First-principles data

Task: estimate the r2SCAN+rVV10 with PBEsol's Born charges and ε∞ result for N/F-substituted CaTiO3 in the perovskite structure (1 O-site N and 1 O-site F per 8 f.u.) (most stable configuration found, fully relaxed, P1 symmetry, pseudocubic a ≤ b ≤ c, clamped single-domain values at 0 K) (remark: this method missed its lab check; functionals disagree on how polar it is; the cell is polar, so this may be a frozen ferroelectric's response; r2SCAN+rVV10 overestimates undoped CaTiO3's permittivity).
Answer: permittivity between fields of ±1 MV/cm (along b) 128, polarization induced by 1 MV/cm (along b, in the stiffer sense) 11.21 μC/cm², energy density stored at 1 MV/cm (along b, in the stiffer sense) 5.09 J/cm³, polarization induced by 1 MV/cm (along b, in the softer sense) 11.25 μC/cm² and energy density stored at 1 MV/cm (along b, in the softer sense) 4.98 J/cm³

Q: What does r2SCAN ΔSCF give for a Ga atom (neighbours O at 1.86, 1.87, 1.87 and 1.88 Å; nearest metal Ga at 2.88 Å; 2.31 Å from the defect) at an O vacancy (charge +2; the missing O was bonded to 2 Ga and 1 Zn; nearest metals Zn at 2.2 Å, Ga at 2.3 Å, Ga at 2.3 Å, Ga at 3.0 Å and Ga at 3.2 Å) in amorphous oxide with a metal composition of In:Ga:Zn = 1:2:1 (remark: not checked against measurements; a learned potential made the glass; without the cell's charged background, about 0.2 eV higher per unit of positive charge)?
A: The core-level Ga 2p binding-energy shift (relative to its element's mean in the defect-free film) is 0.59 eV.

Q: What does scalar-relativistic r2SCAN give for an isolated neutral K–As atom pair (lowest state found, referenced to the free atoms) (remark: not checked against measurements)?
A: The interaction energy (1.1 Å apart) is 74.11 eV, the interaction energy (1.2 Å apart) is 48.88 eV, the interaction energy (1.3 Å apart) is 32.35 eV, the interaction energy (1.4 Å apart) is 21.57 eV, the interaction energy (1.5 Å apart) is 14.54 eV and the interaction energy (1.6 Å apart) is 9.913 eV.

Task: estimate the PBEsol result for W3 on θ-TaN(0001) terminated by a full NH layer in place of the next N (lowest-energy 3D or upright configuration) (remark: an idealized termination).
Answer: shortest W-W distance within the cluster 2.38 Å, shortest distance to a surface N atom 1.99 Å, net Bader charge on the cluster 1.64 e, net Hirshfeld spin moment on the cluster 0.9 μB and adhesion energy against the free cluster frozen in this shape (positive if bound) 7.54 eV

Q: What does r2SCAN with semicore states give for an O atom (bonded to 4 In at 2.11 to 2.37 Å) in amorphous InGaZnO4 of low density (5.24 g/cm³) (defect-free, quenched sample 8) (remark: such values missed their lab check; a learned potential made the glass)?
A: The quadrupole coupling C_Q of ¹⁷O is -1.14 MHz.

Task: estimate the PBEsol + Boltzmann transport with a constant mean free path result for Cu1 Ge1 Sc1 in P-62m, No. 189 (r²SCAN geometry) (remark: the same calculation in r2SCAN missed its lab check; the mean Hall coefficient's sign depends on the scattering that is assumed; so anisotropic that a polycrystal's value can lie far from the mean).
Answer: ordinary weak-field Hall coefficient at 295 K (negative if electron-like) (field along a) -12.8 ×10⁻¹⁰ m³/C, ordinary weak-field Hall coefficient at 295 K (negative if electron-like) (field along c) 29.1 ×10⁻¹⁰ m³/C and ordinary weak-field Hall coefficient at 295 K (negative if electron-like) (averaged over directions) 1.18 ×10⁻¹⁰ m³/C

Task: estimate the r2SCAN-D4//ωB97X-D3(BJ) result for the entrance-channel complex of the gas-phase NbCl5 + SiCl3 → NbCl4 + SiCl4 abstraction (doublet state) (remark: not checked against measurements).
Answer: enthalpy at 298 K relative to the separated reactants -12.2 kJ/mol

Task: estimate the optB88-vdW//rev-vdW-DF2 result for the reaction AlH2Cl* → AlH2* + Cl* on Al-terminated Al3Ta(110) (remark: this method puts whole depositions too far uphill).
Answer: reaction energy (each species adsorbed separately) 0.55 eV